{"compound": "gaseous IrCp(CO)⁺", "system": "cation of: carbonyl(cyclopentadienyl)iridium", "method": "ωB97M-V//ωB97X-D3(BJ)", "spin multiplicity of the ground state": 2}
{"compound": "wurtzite gallium nitride", "space_group": "P63mc", "system": "Ga-site Cd, charge -1, no free-carrier scattering, 1e20 defects/cm³", "method": "r²SCAN + T-matrix and Boltzmann transport", "remark": "this method missed its lab check on dopants that give free carriers", "mode-averaged phonon scattering rate at 1 THz due solely to defect-induced mass disorder [ns⁻¹]": 0.018, "mode-averaged phonon scattering rate at 1.5 THz due solely to defect-induced mass disorder [ns⁻¹]": 0.10, "mode-averaged phonon scattering rate at 2 THz due solely to defect-induced mass disorder [ns⁻¹]": 0.37, "mode-averaged phonon scattering rate at 3 THz due solely to defect-induced mass disorder [ns⁻¹]": 3.3, "mode-averaged phonon scattering rate at 4 THz due solely to defect-induced mass disorder [ns⁻¹]": 28, "mode-averaged phonon scattering rate at 6 THz due solely to defect-induced mass disorder [ns⁻¹]": 18}
{"compound": "free-standing (0001) film of 8 cation layers cut from layered hexagonal (P63/mmc) AlN", "system": "indexed on a 3.3 × 3.3 × 4.1 Å cell, bare", "method": "r²SCAN+rVV10", "remark": "not checked against measurements", "E_surf (mean of both faces) [J m-2]": 1.18, "relative energy (bulk P63mc wurtzite taken as zero) [meV per cation]": 383.9, "energy of the crystal that it was cut from relative to the bulk wurtzite (P63mc) phase [meV per cation]": 211.8, "unsigned vacuum potential jump ΔV_vac between opposite faces [eV]": 0.00}
{"compound": "gaseous Ge2H6", "system": "name: digermane", "method": "r²SCAN-D4//ωB97X-D3(BJ)", "remark": "not checked against measurements", "IE_ad [eV]": 9.20}
{"compound": "the aqueous equilibrium [Cu(H2O)4]⁺ + C2H3O2⁻ ⇌ [Cu(C2H3O2)(H2O)] + 3 H2O", "system": "ligand, in any protonation state: acetate", "method": "r²SCAN-D4/SMD//B3LYP-D4 with 12 explicit outer waters", "remark": "the same calculation in ωB97M-V/SMD missed its lab check; the method's mean absolute error on like measurements is 1.9 log units", "lg K for complex formation at 25 °C": 3.2}
{"compound": "CoSi (cobalt monosilicide)", "space_group": "P213", "system": "interstitial N atom", "method": "RPBE + defect scattering theory", "remark": "not checked against measurements; only the initial slope, as a whole at.% may add far less; it's magnetic in only some functionals; may not be converged with the cell's size", "residual resistivity per atomic percent in the dilute limit [μΩ cm per at.%]": 1050}
{"compound": "layered hexagonal (held flat) AlN with Mg on 25% of the cation sites and Ti on 25% of the cation sites", "system": "stress-free, one quasi-random Al24Mg12Ti12N48 cell", "method": "r²SCAN", "remark": "not checked against measurements", "energy above the wurtzite phase [meV per formula unit]": 25.2}
{"compound": "H interstitial in amorphous In-Ga-Zn-O (In:Ga:Zn = 1:3:2)", "system": "mean over sites", "method": "HSE06 (relaxed in HSE06)", "remark": "a learned potential made the glass; not checked against measurements; in r2SCAN it would probably ionise first at some sites; a larger cell would probably lower r2SCAN's barrier at some sites", "lowest saddle-point energy relative to the metal-bound H state for a single hop to a hydroxyl, q = -1 [eV]": 1.10}